DFT results

freestanding ZnO thin film with (0001) orientation and 2 cation layers derived from the wurtzite structure (P63mc), 2×2 cell, with 1 × (O²⁻ added on the positive face and O²⁻ taken off on the negative face) per 36 Å² cell, faces named by its polarization as cut | r2SCAN+rVV10 (remark: not checked against measurements; the film left that phase as it relaxed, and what it became depends on the search; the phase may yet survive in DFT) | mean Bader charge of the cations in cation layer 1 from the face the polarization points toward 1.26 e | mean Bader charge of the cations in cation layer 2 from the face the polarization points toward 1.26 e
amorphous ternary oxide containing indium and zinc in a mole ratio of 1 to 3, H atom (neighbours Zn at 1.75 Å (which has 3 O), In at 1.93 Å (5 O); nearest O at 2.72 and 2.92 Å) at an O vacancy holding one H (charge +1; as H on metal; the missing O was bonded to 2 In and 2 Zn; nearest metals In at 2.1 Å, Zn at 2.2 Å, In at 2.5 Å, Zn at 2.7 Å and Zn at 2.7 Å) | r2SCAN (remark: such values missed their lab check, which had only other elements; a learned potential made the glass) | ²H C_Q 0.040 MHz | ηQ 0.59
4H-SiC, Ti(i), 4H polytype, charge +3, spin 1/2, about Cs symmetry, nucleus: Si with 4 C at 1.84 to 1.97 Å and 1 Ti at 2.54 Å, 2.54 Å from the atom with the most spin | HSE06 (remark: the isotropic part lacks core polarization) | isotropic HFCC of ²⁹Si 4.97 MHz | anisotropic HF interaction constant b for ²⁹Si (defined by A∥ = a + 2b) 0.91 MHz
the gas-phase dissociative ionization e⁻ + WEtCl5 → WCl5 + C2H5⁺ + 2 e⁻ | B2GP-PLYP-D3(BJ)//ωB97X-D3(BJ) (remark: not checked against measurements) | thermodynamic threshold (T = 0 K) 9.17 eV
AlBrCl2 on the γ-TiAl(110) surface terminated by Al | optB88-vdW//rev-vdW-DF2 (remark: the same calculation in rev-vdW-DF2 missed its lab check) | chemisorption or physisorption energy (negative if bound) -2.04 eV | formation energy relative to Al(s), HBr(g), HCl(g) and H2(g) -5.32 eV
Si(110) with H termination away from the reaction site, reaction Ge2H6(g) → GeH3* + GeH3* (dissociative adsorption; GeH3 goes to the Si atom and GeH3 to the Ge atom) at two bonded surface atoms (bare Si and bare Ge), cell cross-section 1.25 nm² parallel to the surface | HSE06-D3(BJ)//r2SCAN+rVV10 with a CCSD(T) cluster correction (remark: r2SCAN+rVV10 missed its lab check on barriers; other bonds change too; the product isn't quite the equation's) | activation energy for the back reaction 1.17 eV
Si36N22C28H54 model of a-SiCN:H at 39 at% H, reaction Si-C + CH3OH → Si-OCH3 + H-C of one molecule with one Si-C bond, at one 1.89 Å bond picked for a low product, with the attacked Si bonded to 1 H, 1 N and 2 C, and the leaving C to 1 H and 3 Si at angles of 90°, 110° and 146° to the bond, in the product | r2SCAN+rVV10 (remark: the glass is a bond-switching model) | q_Bader(attacked Si) 2.95 e | AIM charge on the departing carbon atom -1.42 e | Bader charge on the O atom of the molecule -1.38 e | atoms-in-molecules (AIM) net charge of the transferred hydrogen 0.01 e
InGaZnO4 (space group No. 10), nearest-neighbor V(Ga)–V(O) pair, cations ordered, O site, first shell of 2 Ga + 2 Zn with mean distance 2.03 Å, m_tot = 1 μB at q = +2 and 2 μB at q = +1, metastable (not lowest-energy) state at q = +1 | r2SCAN (remark: one charge is never the lowest (negative U); a lower electronic state was found; one charge would lose its carrier to a band) | configuration coordinate displacement ΔQ for the +2/+1 transition 4.03 amu^½ Å | maximum displacement of any atom between the q = +2 and q = +1 geometries 0.29 Å
SiHCl3 adsorbed on silicon-terminated C54-TiSi2(111) after deposition of 8.8 at./nm² of silicon, 1.36 nm² of surface per periodic cell | r2SCAN+rVV10//rev-vdW-DF2 (remark: the same calculation in rev-vdW-DF2 missed its lab check on clean surfaces) | chemisorption or physisorption energy (negative if bound) -0.37 eV
near-interface H interstitial at coherently strained Al0.25Ga0.75N on GaN(0001), 5.0 Å into the Al0.25Ga0.75N from interface 1, the Ga face, (0001), of GaN against Al0.25Ga0.75N, bonded to 1 Ga + 1 N at charge +1, bonded to 1 Al + 2 Ga at charge -1 | HSE06 (remark: one site in one model; shallow levels aren't counted) | charge state with minimum formation energy at the GaN VBM 1 e | charge state with the lowest formation energy for EF at the CBM of GaN -1 e
Al2O3 (amorphous, 7.2 surface OH per nm²), surface Al atom (bonded to 4 O, and to Si of the adsorbate; 1.6 Å below the adsorbate-free surface's top heavy atom) beside reacted SiCl2 (turned into Cl2HOSi (with OH from the slab, on Al)), adsorption density 0.90 nm⁻² | HSE06 ΔSCF on r2SCAN+rVV10 geometries (remark: its lab check passed, but had no case like this; one small patch, and a learned potential made the glass; the surface is metastable, as it has a lower form; its calibration, in a metal, may not carry over; other products may be lower) | Al 2p3/2 binding energy (referenced to the vacuum level of the adsorbate-free surface, calibrated to one measured line) 78.94 eV
RuAl(110) (clean surface), surface Ru atom (bonded to H, 6 Al and 4 Ru, and to C of the adsorbate; 0.1 Å above the adsorbate-free surface's top heavy atom) beside reacted SiMe3Cl (split into C2H6Si (on Ru), CH3 (on Ru) and Cl (on Al and Ru)), adsorption density 1.00 nm⁻² | PBEsol ΔSCF on r2SCAN+rVV10 geometries (remark: its lab check passed, but had no case like this; its calibration, in a metal, may not carry over; other products may be lower) | binding energy of the Ru 3d5/2 photoemission line (zero at the Fermi level, calibrated using one measured line) 278.78 eV
non-crystalline Si3N4 with 4.3 surface NH2 and 4.3 surface NH per square nanometer, reaction Mo(NMe2)4 → MoC8H24N4* (in which the surface's N-Si bond parts; Mo(NMe2)4 = tetrakis(dimethylamido)molybdenum), cell footprint 1.16 nm² | optB88-vdW//r2SCAN+rVV10 (remark: r2SCAN+rVV10 missed its lab check on barriers; a structure isn't fully relaxed; its edge-sharing tetrahedra may be unusually reactive; one patch of a glass that a learned potential made; the adsorbed and transition states count from slightly different forms of the surface; the slab has a lower form) | activation barrier relative to the adsorbed state 1.52 eV
oxygen vacancy in amorphous In–Zn–O (In:Zn = 1:1), site-averaged, N = 3, O-site neighbors: 4 In | HSE06 (remark: a learned potential made the glass; probably too shallow; leaves out levels buried in the valence band; some of its traps are shallow in r2SCAN, and may ionise in a larger cell) | filled Kohn-Sham defect level relative to the conduction band minimum, charge 0 -0.87 eV
elementary step CH3C(C)CHC(C)C* + * → CH3C(C)CHCC* + C* on Ru(0001) | optB88-vdW//rev-vdW-DF2 (remark: not checked against measurements) | ΔEr (each adsorbed species calculated separately) -0.23 eV
(110) surface of cubic (fluorite, Fm-3m) CeO2, bare, lowest termination found | r2SCAN+rVV10 (remark: not checked against measurements) | surface energy 1.44 J/m²
amorphous organosilicate dielectric (SiCOH) with a CH2 bridge fraction of 0.25 (model composition Si32C16O48H32), one Ne atom, min.-energy site, 1 cell, d(center–nearest atom) = 2.75 Å in pristine glass, min. contact d(Ne···H) = 2.76 Å | PBE0-D3(BJ) on r2SCAN+rVV10 geometries (remark: not checked against measurements; the glass is a bond-switching model) | incorporation energy relative to the isolated gas species (negative if bound) -0.06 eV
the reaction N2H4* + Cl* → NH2NH* + HCl* on Cu(111) | rev-vdW-DF2 (remark: not checked against measurements) | ΔEr (each adsorbed species calculated separately) 1.19 eV
amorphous oxide with a metal composition of In:Ga:Zn = 2:1:3, O atom (bonded to 1 In, 1 Ga and 2 Zn; to 2 In and 2 Zn without the defect; 2.94 Å from the defect) at interstitial H (charge +1; as a hydroxyl; nearest metals Zn at 2.3 Å, Zn at 2.3 Å, Zn at 2.7 Å, Zn at 2.7 Å and Ga at 2.8 Å) | LAK on r2SCAN geometries (remark: such values missed their lab check; a learned potential made the glass; the sign means little, as η is near 1) | C_Q(¹⁷O) 1.84 MHz
gas-phase dissociative ionization e⁻ + Zr(NMe2)2(OH) → Zr(NMe2)2 + OH⁺ + 2 e⁻ | B2GP-PLYP-D3(BJ)//ωB97X-D3(BJ) (remark: not checked against measurements; a ground state's spin is unsure) | thermodynamic threshold (T = 0 K) 18.61 eV
the gas-phase dissociation IrOCl2 → IrOCl + Cl | CCSD(T)//ωB97X-D3(BJ) (remark: not checked against measurements; some of this molecule's thresholds have a large triples correction; spin-contaminated) | bond dissociation energy D_0 2.76 eV
*AlH(CH3)2Br → *AlH(CH3)Br + *CH3 on the Al-terminated (110) facet of Al3Ti | r2SCAN+rVV10//rev-vdW-DF2 (remark: the same calculation in rev-vdW-DF2 missed its lab check; the saddle is mainly another motion than the bond's breaking) | activation energy from the adsorbed reactant 0.29 eV
RhAl (space group Pm-3m), C trapped at a vacancy of Rh, C next to 4 Al and 1 Rh, including the vacancy's formation, C taken from diamond, removed Rh referred to the pure element | RPBE on rescaled r2SCAN geometries (remark: not checked against measurements) | solution energy without ZPE correction 4.66 eV
SiF(NH3)⁺ → SiF⁺ + NH3 (gas phase) | ωB97M-V//ωB97X-D3(BJ) (remark: not checked against measurements) | D(0 K) 2.12 eV